Simulation summary

Compound  Space group  Theory  Shear elastic modulus [GPa]  Modulus of elasticity [GPa]
Cs2SbF5  Cmcm  r²SCAN+rVV10  14  35
GdBi3  P63/mmc  r²SCAN+rVV10  9  26
Ga24IrNb7  No. 123  r2SCAN meta-GGA  77  195
YLuO3  No. 62  r2SCAN meta-GGA  73  190
NiTa4Ge  No. 124  r2SCAN meta-GGA  128  323
RhYO3  No. 62  DFT (PBEsol)  74  198
CdZn4Te4S  Imm2  r²SCAN+rVV10  24  62
AlGe  No. 2  r2SCAN meta-GGA  43  106